Computed values

- gaseous SbH2(SiH3), name: dihydrido(silyl)antimony: ωB97M-V//ωB97X-D3(BJ) Sb 5p share of the orbital emptied by vertical ionization 65 %, Si 3p share of the orbital emptied by vertical ionization 12 %, Sb 5s share of the orbital emptied by vertical ionization 12 %, H 1s share of the orbital emptied by vertical ionization 8 %, root-mean-square radius of the orbital emptied by vertical ionization 1.9 Å
- gaseous Sb(SH)2, name: bis(sulfanyl)antimony: ωB97M-V//ωB97X-D3(BJ) Sb 5p share of the orbital emptied by vertical ionization 72 %, S 3p share of the orbital emptied by vertical ionization 26 %, root-mean-square radius of the orbital emptied by vertical ionization 2.0 Å
- gaseous SbH2(iPr), name: dihydrido(isopropyl)antimony: ωB97M-V//ωB97X-D3(BJ) Sb 5p share of the orbital emptied by vertical ionization 60 %, C 2p share of the orbital emptied by vertical ionization 18 %, Sb 5s share of the orbital emptied by vertical ionization 11 %, H 1s share of the orbital emptied by vertical ionization 9 %, root-mean-square radius of the orbital emptied by vertical ionization 1.9 Å
- gaseous Sb(NMe2), name: (dimethylamido)antimony: ωB97M-V//ωB97X-D3(BJ) (remark: a ground state's spin is unsure) Sb 5p share of the orbital emptied by vertical ionization 62 %, N 2p share of the orbital emptied by vertical ionization 30 %, H 1s share of the orbital emptied by vertical ionization 6 %, root-mean-square radius of the orbital emptied by vertical ionization 2.0 Å
- gaseous Sb(SiH3)2, name: bis(silyl)antimony: ωB97M-V//ωB97X-D3(BJ) Sb 5p share of the orbital emptied by vertical ionization 90 %, H 1s share of the orbital emptied by vertical ionization 8 %, root-mean-square radius of the orbital emptied by vertical ionization 1.8 Å
- gaseous SbBr2, name: antimony dibromide: ωB97M-V//ωB97X-D3(BJ) Sb 5p share of the orbital emptied by vertical ionization 76 %, Br 4p share of the orbital emptied by vertical ionization 22 %, root-mean-square radius of the orbital emptied by vertical ionization 1.9 Å
- gaseous SbH2(NH2), name: amidodihydridoantimony: ωB97M-V//ωB97X-D3(BJ) Sb 5p share of the orbital emptied by vertical ionization 54 %, N 2p share of the orbital emptied by vertical ionization 19 %, Sb 5s share of the orbital emptied by vertical ionization 15 %, H 1s share of the orbital emptied by vertical ionization 10 %, root-mean-square radius of the orbital emptied by vertical ionization 1.8 Å